DFT results

N12 run on GaGe2Sb (I-42d) finished: volume = 26.0 Å3/atom
PBEsol run on Sn2Ba (Fd-3m) finished: E_form = -0.61 eV/atom
rVV10 run on α-O (C2/m) finished: volume = 17.3 Å3/atom
SevenNet-0 (machine-learned potential) run on Al2Ge2O7 (C2/m) finished: G_VRH = 56.57 GPa, polycrystalline Young's modulus (Hill) = 152.5 GPa, Voigt-Reuss-Hill Poisson ratio ν_VRH = 0.348, polycrystalline longitudinal sound velocity = 7.548 km/s, polycrystalline shear wave velocity = 3.647 km/s, Debye temperature from elastic wave velocities = 548.0 K